| Crystal | Space group | Case | Functional | Remark | Isotropic ⁶⁹Ga hyperfine coupling a [MHz] | Axial ⁶⁹Ga hyperfine coupling b (A∥ = a + 2b) [MHz] |
|---|---|---|---|---|---|---|
| wurtzite GaN | P63mc | Co on Ga's site, charge -1, spin 3/2, about C3v symmetry, nucleus: Ga with 4 N at 1.92 to 1.96 Å, 3.16 Å from the atom with the most spin, mean of 3 alike | r2SCAN on HSE06 geometries | the isotropic part lacks core polarization; in a test radical the isotropic part was over 25% off the all-electron value | 1.29 | 0.44 |